Cl substituting for O (site 1 of 5) in Y2GeSiO7 (space group Cm) (1 in 21) was studied in PBE, where its net spin magnetic moment per cell equals 1 Bohr magnetons and its maximum spin magnetic moment on a single atom equals 0.128 Bohr magnetons.
S-site N (N(S)) in PdSeS (space group P2₁/c) (1-in-8 replacement) was studied in rVV10 (remark: doubtful: the moment doesn't fit the electron count, so bands are partly filled on this k-mesh), where its net spin magnetic moment per cell equals 0.630 Bohr magnetons and its maximum spin magnetic moment on a single atom equals 0.195 Bohr magnetons.
Within PBE+D3(BJ), a neutral S-on-Ga antisite (S(Ga)) (site 8 of 8) in Ga₈Se₇S (space group P3m1) (48 atoms/cell) (remark: doubtful: the moment doesn't fit the electron count, so bands are partly filled on this k-mesh) is found to have a net spin magnetic moment per cell of 0.789 Bohr magnetons and a maximum spin magnetic moment on a single atom of 0.122 Bohr magnetons.
An ultrathin sheet of BC₈ (middle dopant pair) was studied in PBE (remark: doubtful), where its net spin magnetic moment per cell equals 0.222 Bohr magnetons, its maximum spin magnetic moment on a single atom equals 0.046 Bohr magnetons and its E_int of the pair (< 0 for attraction) equals 0.380 eV.
Within PBEsol, Sb substituting for Ni in NiO (space group R-3m) (1 in 14) (remark: doubtful: the moment doesn't fit the electron count, so bands are partly filled on this k-mesh) is found to have a net spin magnetic moment per cell of 1.301 Bohr magnetons and a maximum spin magnetic moment on a single atom of 1.258 Bohr magnetons.
Pd-site Ni (Ni(Pd)) in intermetallic PdAu (space group R3̄m) (biaxial ε∥ = +1% in (0001) ({111} in cubic indices), 1/16 substitution) was studied in PBEsol, where its net spin magnetic moment per cell equals 0.844 Bohr magnetons and its maximum spin magnetic moment on a single atom equals 0.565 Bohr magnetons.
V substituting for W (next to 3 Se and 3 Te) in W2Se3Te (space group P3m1) (1 in 8) was studied in vdW-DF-C09 (remark: doubtful: the moment doesn't fit the electron count, so bands are partly filled on this k-mesh), where its net spin magnetic moment per cell equals 0.625 Bohr magnetons and its maximum spin magnetic moment on a single atom equals 0.296 Bohr magnetons.
Within optB86b-vdW, Cl substituting for O (site 2 of 4) in Ba2SrZr2SnO9 (space group Cmmm) (1 in 18) (remark: doubtful) is found to have a net spin magnetic moment per cell of 0.316 Bohr magnetons and a maximum spin magnetic moment on a single atom of 0.069 Bohr magnetons.
Within PBEsol, O-site N (N(O)) (site 1 of 2) in InGaAl₂O₆ (indium gallium aluminum oxide) (space group R3) (doped with 16.7% nitrogen) is found to have a net spin magnetic moment per cell of 1 Bohr magnetons and a maximum spin magnetic moment on a single atom of 0.494 Bohr magnetons.
As substituting for S (next to 2 Pt and 1 Sn) in SnPtS4 (space group C2/m) (1 in 24) was studied in r2SCAN+D3(BJ), where its net spin magnetic moment per cell equals 0.999 Bohr magnetons and its maximum spin magnetic moment on a single atom equals 0.228 Bohr magnetons.
Within PBEsol, O-site N (N(O)) in 2H-silver gallium oxide (doped with 25% nitrogen) is found to have a net spin magnetic moment per cell of 0.980 Bohr magnetons and a maximum spin magnetic moment on a single atom of 0.511 Bohr magnetons.
Al-site Cd (Cd(Al)) in scandium aluminate (space group R3c) (1-in-8 replacement) was studied in LDA, where its net spin magnetic moment per cell equals 1 Bohr magnetons and its maximum spin magnetic moment on a single atom equals 0.103 Bohr magnetons.
A neutral As-site vacancy (V(As)) (site 2 of 3) in Al₅PAs₃Sb (space group Imm2) (30 atoms/cell) was studied in LDA (remark: doubtful), where its net spin magnetic moment per cell equals 0.394 Bohr magnetons and its maximum spin magnetic moment on a single atom equals 0.060 Bohr magnetons.
Within PBEsol, O-site N (N(O)) (site 1 of 4) in HfTi₃O₈ (hafnium titanium oxide) (space group P2/m) (doped with 12.5% nitrogen) is found to have a net spin magnetic moment per cell of 1 Bohr magnetons and a maximum spin magnetic moment on a single atom of 0.484 Bohr magnetons.
Within PBE, S substituting for F (next to 3 Ca, 6 F and 1 Pb) in Ca3PbF8 (space group Cmmm) (1 in 16) is found to have a net spin magnetic moment per cell of 1 Bohr magnetons and a maximum spin magnetic moment on a single atom of 0.428 Bohr magnetons.
Within PBE, the neutral H interstitial (Hᵢ) in germanium (32 atoms/cell) (remark: doubtful) is found to have a net spin magnetic moment per cell of 0.148 Bohr magnetons and a maximum spin magnetic moment on a single atom of 0.010 Bohr magnetons.
O-site N (N(O)) (site 2 of 3) in theta-alumina (doped with 5.56% nitrogen) was studied in PBEsol, where its net spin magnetic moment per cell equals 1 Bohr magnetons and its maximum spin magnetic moment on a single atom equals 0.528 Bohr magnetons.
A neutral Ge interstitial (Geᵢ) in Si₆Ge₅Sn (space group P3m1) (36 atoms/cell) was studied in PBE (remark: doubtful), where its net spin magnetic moment per cell equals 0.436 Bohr magnetons and its maximum spin magnetic moment on a single atom equals 0.016 Bohr magnetons.
Within PBE, In-site Ti (Ti(In)) (4-fold site) in In₂CS (space group P3m1) (+1% biaxial strain in the (0001) plane (indexed on the ordered cell), 1 in 18) (remark: doubtful) is found to have a net spin magnetic moment per cell of 0.926 Bohr magnetons.
Ga-site Ti (Ti(Ga)) (site 3 of 6) in Ga₃AsSb₂ (space group Pm) (1-in-12 replacement) was studied in PBEsol (remark: doubtful: the moment doesn't fit the electron count, so bands are partly filled on this k-mesh), where its net spin magnetic moment per cell equals 0.778 Bohr magnetons and its maximum spin magnetic moment on a single atom equals 0.501 Bohr magnetons.
O-site F (F(O)) in thenardite (sodium sulfate) (space group Fddd) (1-in-16 replacement) was studied in PW91, where its net spin magnetic moment per cell equals 1 Bohr magnetons and its maximum spin magnetic moment on a single atom equals 0.259 Bohr magnetons.
Within PW91, the neutral F interstitial (Fᵢ) in 3R-silver indium oxide (28 atoms/cell) (remark: doubtful: the moment doesn't fit the electron count, so bands are partly filled on this k-mesh) is found to have a net spin magnetic moment per cell of 0.890 Bohr magnetons and a maximum spin magnetic moment on a single atom of 0.112 Bohr magnetons.
Within r2SCAN, a neutral Ga-site vacancy (V(Ga)) (site 1 of 2) in Ga₂Al₃P₅ (gallium aluminum phosphide) (space group Cm) (30 atoms/cell) is found to have a net spin magnetic moment per cell of 3.001 Bohr magnetons and a maximum spin magnetic moment on a single atom of 0.302 Bohr magnetons.
Within PBEsol, Sb substituting for Se in trigonal Se (space group P3221) (under +1.6% of biaxial strain in the (0001) plane, 1 in 27) (remark: doubtful) is found to have a net spin magnetic moment per cell of 0.147 Bohr magnetons and a maximum spin magnetic moment on a single atom of 0.022 Bohr magnetons.